Simulation summary

Crystal, Symmetry, Functional, Result
hafnium zirconium tantalum nitride (HfZr2TaN4), P2/m, r²SCAN, ε2 at 0.5 eV excluding the intraband (Drude) term 94; ε2 at 0.75 eV excluding the intraband (Drude) term 30; ε2 at 1 eV excluding the intraband (Drude) term 12; ε2 at 1.25 eV excluding the intraband (Drude) term 6.0; ε2 at 1.5 eV excluding the intraband (Drude) term 3.8; ε2 at 2 eV excluding the intraband (Drude) term 2.3
Ag-Au compound Ag5Au7, C2/m, r²SCAN, ε2 at 3 eV excluding the intraband (Drude) term 6.0; ε2 at 5 eV excluding the intraband (Drude) term 4.4
ScIrSn, P-62m, r²SCAN, ε2 at 3 eV excluding the intraband (Drude) term 16; ε2 at 5 eV excluding the intraband (Drude) term 10
BaMg5Si2, Immm, r²SCAN, ε2 at 3 eV excluding the intraband (Drude) term 19; ε2 at 5 eV excluding the intraband (Drude) term 3.6
cobalt gold selenide (CoAuSe2), R-3m, r²SCAN, ε2 at 0.5 eV excluding the intraband (Drude) term 0.00; ε2 at 0.75 eV excluding the intraband (Drude) term 0.00; ε2 at 1 eV excluding the intraband (Drude) term 0.08; ε2 at 1.25 eV excluding the intraband (Drude) term 5.8; ε2 at 1.5 eV excluding the intraband (Drude) term 12; ε2 at 2 eV excluding the intraband (Drude) term 17
strontium gallium germanide (Sr2GaGe3), Cm, r²SCAN, ε2 at 3 eV excluding the intraband (Drude) term 17; ε2 at 5 eV excluding the intraband (Drude) term 8.0
Hf-Pd-Cu compound HfPdCu4, F-43m, r²SCAN, ε2 at 0.5 eV excluding the intraband (Drude) term 106; ε2 at 0.75 eV excluding the intraband (Drude) term 63; ε2 at 1 eV excluding the intraband (Drude) term 38; ε2 at 1.25 eV excluding the intraband (Drude) term 14; ε2 at 1.5 eV excluding the intraband (Drude) term 8.3; ε2 at 2 eV excluding the intraband (Drude) term 28
lanthanum copper gallium germanide (LaCu2GaGe), P4/nmm, r²SCAN, ε2 at 3 eV excluding the intraband (Drude) term 12; ε2 at 5 eV excluding the intraband (Drude) term 8.1
V-Mn-Al compound V3Mn2Al, P4mm, r²SCAN, ε2 at 3 eV excluding the intraband (Drude) term 24; ε2 at 5 eV excluding the intraband (Drude) term 9.2
platinum telluride (PtTe5), C2/m, r2SCAN+rVV10, ε2 at 0.5 eV excluding the intraband (Drude) term 194; ε2 at 0.75 eV excluding the intraband (Drude) term 135; ε2 at 1 eV excluding the intraband (Drude) term 55; ε2 at 1.25 eV excluding the intraband (Drude) term 28; ε2 at 1.5 eV excluding the intraband (Drude) term 21; ε2 at 2 eV excluding the intraband (Drude) term 16
Hf4C2BiP, P-6m2, r²SCAN, ε2 at 3 eV excluding the intraband (Drude) term 9.0; ε2 at 5 eV excluding the intraband (Drude) term 11
CaZrSb2, R3m, r2SCAN+rVV10, ε2 at 0.5 eV excluding the intraband (Drude) term 9.1; ε2 at 0.75 eV excluding the intraband (Drude) term 11; ε2 at 1 eV excluding the intraband (Drude) term 25; ε2 at 1.25 eV excluding the intraband (Drude) term 22; ε2 at 1.5 eV excluding the intraband (Drude) term 12; ε2 at 2 eV excluding the intraband (Drude) term 7.4